Calculated properties

Pd3Sn (I4/mmm), neutral H interstitial, 32-atom cell, Pd-rich by HSE (remark: doubtful: it includes the strain energy of another functional's geometry) → energy of formation 0.39 eV